First-principles data

LDA gives NbZrN$_{2}$ (space group P-6m2) (in the unit cell of HfZrN$_{2}$) (remark: doubtful) an average v$_{F}$ of 4.007 10⁵ m/s.
vdW-DF2 predicts that I (space group I4/mmm) (remark: doubtful) has an average v$_{F}$ of 10.20 10⁵ m/s.
LDA gives AuCu3-type UAl$_{3}$ (uniaxially strained by +0.75% along [001]) (remark: not the ground state; doubtful) an average v$_{F}$ of 1.924 10⁵ m/s.
PBEsol gives NiAs-type TiSb (remark: doubtful) an average v$_{F}$ of 1.934 10⁵ m/s.
HSE06 predicts that Re3Si (space group Fm-3m) (on the lattice of Ti3Si) (remark: doubtful) has an average v$_{F}$ of 3.932 10⁵ m/s.
rMS-RPBEl gives Ir$_{3}$Au (space group I4/mmm) (remark: doubtful) an average v$_{F}$ of 3.991 10⁵ m/s.
SG4 gives BaSrRhGe (space group R3m) (-3% biaxial strain in (0001), no Poisson relaxation) (remark: doubtful) an average v$_{F}$ of 2.302 10⁵ m/s.
OFR2 gives Sr$_{2}$PdCd (space group P4/mmm) (remark: doubtful) an average v$_{F}$ of 5.349 10⁵ m/s.